| compound | symmetry | theory | result |
|---|---|---|---|
| KS<sub>3</sub> (potassium sulfide) | P2<sub>1</sub>/c, monoclinic | r2SCAN+rVV10 | bulk modulus 14 GPa |
| La<sub>2</sub>O<sub>2</sub>Te | P6<sub>3</sub>/mmc, hexagonal | r²SCAN | mean Bader charge (La) 1.99 e; mean Bader charge (O) -1.38 e; mean Bader charge (Te) -1.22 e |
| Na3Cd4F12 | Im-3 | r²SCAN | nearest neighbours (Cd–F) 2.19 Å; nearest neighbours (Na–F) 2.26 Å |
| TmPd2Si | Pnma | r²SCAN | interband ε2 (0.5 eV) 46; interband ε2 (0.75 eV) 35; interband ε2 (1 eV) 27; interband ε2 (1.25 eV) 27; interband ε2 (1.5 eV) 27; interband ε2 (2 eV) 23 |